Q: What does CCSD(T)//ωB97X-D3(BJ) give for the gas-phase dissociative ionization e⁻ + As(NMe2)2 → As(NMe2) + NMe2⁺ + 2 e⁻ (remark: not checked against measurements; a ground state's spin is unsure; the ion is taken intact, though it has a lower isomer)?
A: The thermochemical threshold E_th(0 K) is 11.32 eV.

Q: What does r2SCAN-D4//ωB97X-D3(BJ) give for the gas-phase ion-pair formation e⁻ + MoO(Me-amd) → Mo(Me-amd)⁺ + O⁻ + e⁻ (Me-amd: N,N'-dimethylacetamidinato) (remark: not checked against measurements)?
A: The thermochemical threshold E_th(0 K) is 11.02 eV.

Task: estimate the ωB97M-V//ωB97X-D3(BJ) result for the dissociative (e,2e) ionization of gas-phase Mo(OH)4 to OH⁺ and neutral Mo(OH)3 (remark: not checked against measurements).
Answer: thermochemical threshold E_th(0 K) 16.56 eV

Task: estimate the B2GP-PLYP-D3(BJ)//ωB97X-D3(BJ) result for the gas-phase dissociative electron attachment e⁻ + Se(vinyl)2 → Se(vinyl) + C2H3⁻ (remark: not checked against measurements).
Answer: thermochemical threshold E_th(0 K) 2.43 eV

Task: estimate the r2SCAN-D4//ωB97X-D3(BJ) result for the gas-phase dissociative electron attachment e⁻ + acnac → CH3CCHC(O)CH3⁻ + NMe (parent molecule: the neutral radical of the 4-methylamino-3-penten-2-onato ligand) (remark: not checked against measurements).
Answer: thermochemical threshold E_th(0 K) 2.59 eV

Q: What does CCSD(T)//ωB97X-D3(BJ) give for F⁺ fragment ion production via e⁻ + SbF2Cl → SbFCl + F⁺ + 2e⁻ in the gas phase (remark: not checked against measurements)?
A: The thermochemical threshold E_th(0 K) is 22.20 eV.

Q: What does PBE0-D3(BJ)//ωB97X-D3(BJ) give for the gas-phase dissociative electron attachment e⁻ + TaCl4(NEt2) → TaCl4⁻ + NEt2 (remark: not checked against measurements; a ground state's spin is unsure)?
A: The thermochemical threshold E_th(0 K) is 1.43 eV.

Q: What does PBE0-D3(BJ)//ωB97X-D3(BJ) give for the gas-phase dissociative electron attachment e⁻ + Zr(OMe)3(SMe) → Zr(OMe)2(SMe) + OCH3⁻ (remark: not checked against measurements)?
A: The thermochemical threshold E_th(0 K) is 3.34 eV.